First-principles data

According to r²SCAN+rVV10, tetragonal LaSnS [#129] has a La-site Vzz of 0.46 ×10²¹ V/m², an EFG asymmetry parameter η at the La site of 0.00, an absolute value of the nuclear quadrupole coupling constant of lanthanum of 2.31 MHz, a highest nuclear quadrupole resonance frequency of lanthanum of 0.494 MHz, a Sn-site Vzz of -20.2 ×10²¹ V/m² and an EFG asymmetry parameter η at the Sn site of 0.00.